1. amorphous In-Ga-Zn oxide (In:Ga:Zn = 1:1:2), Zn atom (bonded to 4 O at 1.94 to 2.10 Å), defect-free, quenched sample 6: r2SCAN with semicore states (remark: such values missed their lab check; a learned potential made the glass; the sign means little, as η is near 1) zinc-67 quadrupolar coupling C_Q -18.1 MHz